First-principles data

crystal, space group, case, theory, remark, result
gas-phase abstraction Pt(CH3)2(cod) + O → Pt(CH2)(CH3)(cod) + OH, -, "cod: 1,5-cyclooctadiene", transition-state theory with Eckart tunneling on ωB97M-V//ωB97X-D3(BJ), not checked against measurements, "log10 rate constant (cm3 molecule-1 s-1, 100 °C, high-P limit) -12.4; log10 rate constant (cm3 molecule-1 s-1, 200 °C, high-P limit) -12.3; log10 rate constant (cm3 molecule-1 s-1, 300 °C, high-P limit) -12.3; log10 rate constant (cm3 molecule-1 s-1, 400 °C, high-P limit) -12.2"
zinc-blende gallium monophosphide, F-43m, "substitutional Cl on the P site, 1×10²⁰ cm⁻³ neutral defects, Cl displaced from the lattice site after relaxation", HSE06 (partly with r2SCAN force constants) + T-matrix and Boltzmann transport, "the same calculation in r2SCAN missed its lab check; rough, as an atom is too loosely held to be harmonic", mode-averaged phonon-defect scattering rate at ν = 0.5 THz 0.23 ns⁻¹; mode-averaged phonon-defect scattering rate at ν = 1 THz 7.6 ns⁻¹; mode-averaged phonon-defect scattering rate at ν = 1.5 THz 210 ns⁻¹; mode-averaged phonon-defect scattering rate at ν = 2 THz 160 ns⁻¹; mode-averaged phonon-defect scattering rate at ν = 3 THz 74 ns⁻¹
copper (Cu), Fm-3m, "periodically ordered alloy containing 1 Nb_Cu per 16 Cu lattice sites, neutral Im-3m Cu15Nb cell, [110] uniaxial tensile loading, all other stresses relaxed to zero", r²SCAN, -, spacing of the Cu-Cu neighbours stretched most by the load at 10% strain in tension 2.851 angstrom
outward diffusion of H at the Rh(100) surface, -, "the most weakly bound atom of an adsorbed layer of 15.5 H atoms/nm² (9 per cell), with the others left on the surface, from its most stable site up to 2.15 Å deep to that on the surface, no tunneling", BEEF-vdW + harmonic transition-state theory on rescaled rev-vdW-DF2 geometries and vibrations, not checked against measurements, "log₁₀ k (T = 200 °C, k in s⁻¹) 9.9; log₁₀ k (T = 300 °C, k in s⁻¹) 10.4; log₁₀ k (T = 400 °C, k in s⁻¹) 10.8"
Pt(111) with adsorbed SiH, -, -, rev-vdW-DF2, -, nearest-neighbour Si_ads–Pt_surf distance 2.30 angstrom; intra-adsorbate Si–H bond length 1.49 angstrom
w-aluminium nitride, -, "N self-interstitial adjacent to substitutional Zr on the Al site, minimum-energy configuration at every charge state", HSE06, not checked against measurements, "change in defect formation energy at -1.5% volumetric strain under hydrostatic deformation, charge state 0 350 meV; change in defect formation energy at +1.5% volumetric strain under hydrostatic deformation, charge state 0 -338 meV; ΔE_form (-2% biaxial strain, (001) plane, q = 0) 1074 meV; ΔE_form (+2% biaxial strain, (001) plane, q = 0) -1001 meV; strain-induced shift in formation energy for the lowest-energy defect orientation, uniaxial stress along [100], -1% strain, q = 0 179 meV; strain-induced shift in formation energy for the lowest-energy defect orientation, uniaxial stress along [100], +1% strain, q = 0 -189 meV"
aqueous-phase F⁻ plus NH4⁺ step cleaving the Ge-Ge bond of GeH(OH)2-GeH3 (cluster representation of germanium), -, "3 extra explicit H2O, [preassociated etchant] = 1 M, direct route, no adduct", ωB97M-V/C-PCM//B3LYP-D4, this method missed its lab check, "G(reactant complex) − G(separated reactants) at 25 °C 16.8 kJ/mol; Gibbs free energy change from the isolated reactants to the first transition state, where the germanium–fluorine bond forms and the germanium–germanium bond breaks, at 25 °C 105.4 kJ/mol; free energy at 25 °C of the bond-cleaved intermediate with a new group on the centre, relative to the isolated reactants 102.0 kJ/mol; ΔG‡(TS2, H transfer) measured from the separated reactants at 25 °C 114.4 kJ/mol; relative Gibbs energy of the post-reaction complex (25 °C, separated reactants as zero) 7.9 kJ/mol"
hexagonal La2O3, P-3m1, "Al on La's site next to Sr on La's site, charge 0, spin 1/2, about C1 symmetry, nucleus: O with 1 Al at 1.79 Å and 3 La at 2.49 to 3.24 Å, 2.74 Å from the atom with the most spin", r2SCAN on HSE06 geometries, "a lower, rearranged state exists", CQ(¹⁷O) 2.31 MHz; Voronoi atomic spin population ρ 0.147 electrons
"Li and B co-doped wurtzite ZnO (25% and 25% of cation sites, respectively)", -, "cell and ions relaxed to zero stress, single Zn24Li12B12O48 SQS cell", HSE06 on r2SCAN+rVV10 geometries, this method missed its lab check, theoretical E_gap (counting any defect levels) 3.65 eV
reaction of [Zn(H2O)6]²⁺ with C4H13N3 in water to give [Zn(C4H13N3)(H2O)3]²⁺ and 3 H2O, -, "ligand, in any protonation state: diethylenetriamine", LC-ωPBE-D3(BJ)/SMD//B3LYP-D4 with no outer waters, the same calculation in ωB97M-V/SMD missed its lab check; the method's mean absolute error on like measurements is 10.4 log units, common logarithm of the equilibrium binding constant at 25 °C 21.5
a-InGaZnO (In:Ga:Zn = 1:3:2), -, "Ga atom (neighbours O at 1.84, 1.85 and 1.85 Å; H at 1.56 Å; nearest metal Ga at 2.96 Å; 1.56 Å from the defect) at interstitial H (charge -1; as H on metal; nearest metals Ga at 1.6 Å, Zn at 1.8 Å, Ga at 3.1 Å, In at 3.2 Å and Ga at 3.3 Å)", HSE06 on r2SCAN geometries, "such values missed their lab check; a learned potential made the glass; usually not the lowest form at this charge; the sign means little, as η is near 1", ⁷¹Ga QCC (C_Q) 22.7 MHz; ηQ 0.92
"Si_In-substituted γ-InSe (R3m) at an Si fraction of 3.12% on the In site, 5.3×10²⁰ cm⁻³", -, "bulk, neutral dopants in a periodic supercell, site with 3 Se and 1 In neighbors above the layer midplane (along z), pristine r2SCAN+rVV10 lattice constants, 3m site symmetry, SOC neglected", LAK on r2SCAN+rVV10 geometries, "the same calculation in HSE06 missed its lab check; another form is close in energy, and other methods may prefer it", "theoretical ΔEg (undoped host, same electron density, jellium background) 0.000 eV"
"Al(CH3)3(ads) on (Al,Rh)-terminated RhAl(110) with CH3(ads) already present at 7.9 nm⁻²", -, periodic surface cell of 1.01 square nanometres, optB88-vdW//rev-vdW-DF2, the same calculation in rev-vdW-DF2 missed its lab check on clean surfaces; an adsorbed state may be short-lived, "adsorption energy, with more negative values meaning stronger binding -0.66 eV"
H transfer to the surface (SiH2Cl2* → SiHCl2* + H*) on the Si-terminated CoSi2(111) slab with a preadsorbed Cl layer of 9.0 atoms nm⁻², -, periodic surface cell of 1.12 square nanometres, RPBE//rev-vdW-DF2, not checked against measurements; the surface itself rearranges; may include a further rebuilding of the surface, reaction energy for separately adsorbed reactants and products 2.54 eV
reaction AlH2(EtCp)* → AlH(EtCp)* + H* on Al-terminated NiAl(100), -, -, harmonic transition-state theory on RPBE//rev-vdW-DF2, "an adsorbate's ring lies on the surface, and has nearly left its metal", "log10(kf/s⁻¹) at 200 °C 6.9; log10(kf/s⁻¹) at 300 °C 8.0; log10(kf/s⁻¹) at 400 °C 8.9; log10 of the reverse rate constant in s⁻¹ at 300 °C, per site at unit coverages 6.7"
H3PO4-assisted hydrolysis of the Si–O bond in the silicon oxynitride cluster model Si(OH)3-OSi(NH2)3 in aqueous solution, -, "with 3 extra explicit water molecules and 1 M etchant, via an associative route", ωB97M-V/SMD//B3LYP-D4, this method missed its lab check, "G(reactant complex) − G(separated reactants) at 25 °C -19.1 kJ/mol; free energy of TS1 with respect to the isolated reactants at 25 °C (Si–O formation with 2 H transfers) 41.5 kJ/mol; ΔG of the first intermediate (adduct) vs. separated reactants at 25 °C 32.6 kJ/mol; second-intermediate free energy referenced to the free reactants (adduct, 25 °C) 62.1 kJ/mol; relative Gibbs energy of the post-reaction complex (25 °C, separated reactants as zero) -6.0 kJ/mol"
Ge, Fd-3m, "interstitial Na at the 90° Shockley partial, Burgers vector 1/6⟨112⟩, line along ⟨110⟩, glide plane (111), core structure: glide set, with the double-period reconstruction, one defect per 16.1 Å of line", HSE06 on r2SCAN geometries, not checked against measurements; an electronic state is unsure, "most stable charge state at the dislocation core with the Fermi level at mid-gap 1 e; stable q (bulk site, EF − EV = Eg/2) 1 e"
"Ga dangling bond (backed by three N) after F addition, near the SiO2/GaN(1-100) interface", -, "within GaN, 0.7 Å from interface no. 2", HSE06, one site in one model, "integrated spin density in charge state 0 0.00 μ_B; nearest-neighbour distance of the F atom (F–Ga), q = 0 1.763 angstrom; Q(F) from IAO analysis, charge state 0 -0.53 e"
4H-SiC(0001) with a single hydrogen atom chemisorbed on each first-layer Si atom, -, "etch step (*C)SiH3 → *CH + SiH2(g) (SiH2 leaving; once the site has reacted with 2 H2), lateral cell size: 0.98 nm²", HSE06-D3(BJ)//r2SCAN+rVV10, on the hexagonally stacked one of this polytype's two terraces, "theoretical thin-slab bandgap (before the etch step, surface states included) 3.41 eV; vacuum-referenced highest occupied eigenvalue of the slab prior to the step -6.41 eV; LUMO level of the slab before the etch step (E_vac = 0) -2.99 eV"
wurtzite Al0.67Sc0.33N(0001) film sandwiched between two Pt(111) electrodes under short-circuit boundary conditions, -, "8 cation planes thick, ordered alloy with zigzag chains of the rarer cation, fcc Pt strained to fit the film, abrupt single-domain model, with W in place of the metal of the electrode's first plane at its top interface, at the bottom electrode", TASK on r2SCAN+rVV10 geometries, the same calculation in r2SCAN+rVV10 missed its lab check; an electrode reconstructed; includes any change in the interface's bonding, ΔφBn on switching P from pointing toward the electrode to pointing away from it -0.47 eV
hexagonal elemental ruthenium (Ru), P63/mmc, "Br randomly substituted for Ru, 3.1 defects per 100 lattice sites", r2SCAN on PBEsol geometries, -, rough proportion of the projected density of states (PDOS) at the Fermi energy due to ruthenium 99 %; rough proportion of the projected density of states (PDOS) at the Fermi energy due to bromine 1 %
In on Si's site with added H near the interface of pseudomorphic Si0.75Ge0.25 on Si(001), -, "within Si0.75Ge0.25, 3.4 Å from interface no. 1", r²SCAN, one site in one model; not checked against measurements, "H binding energy, EF at the valence band top of Si0.75Ge0.25, reference interstitial H 8.3 Å into Si0.75Ge0.25, positive when bound 0.98 eV; hydrogen binding energy (> 0 if bound) relative to the interstitial 8.3 Å within Si0.75Ge0.25, EF at mid-gap of Si0.75Ge0.25 0.91 eV; energy to release H into an interstitial site 8.3 Å into Si0.75Ge0.25, Fermi level at the Si0.75Ge0.25 conduction-band minimum 0.34 eV"
baddeleyite-type hafnium(IV) oxide, -, "substitutional Sc on the Hf site adjacent to substitutional F on the O site, +1 charge state, spin-1/2, at the O site with 3 Hf neighbors at an average distance of 2.08 Å, near-C1 symmetry", DD-PBE0 on HSE06 geometries, -, total spin-up minus spin-down population of the F atoms 0.01 electrons; total spin-up minus spin-down population of the Hf atoms -0.03 electrons; total spin-up minus spin-down population of the O atoms 1.03 electrons; total spin-up minus spin-down population of the Sc atoms -0.01 electrons
MoN, Pnma, "interstitial O, O takes a site of N and pushes that atom out, under 1 bar each of H2O and H2, if no compound forms", PBEsol on rescaled r2SCAN geometries, "not checked against measurements; the defect's cell may have distorted, which slightly raises its energy; the lowest interstitial has a host atom off its site, which may take a high barrier to reach; in the undisturbed crystal it would dissolve less, bind to vacancies much more strongly and perhaps move faster", log10 of the oxygen solubility (atoms per host atom) at 100 °C -51.8; log10 of the oxygen solubility (atoms per host atom) at 400 °C -29.6; log10 of the oxygen solubility (atoms per host atom) at 800 °C -19.1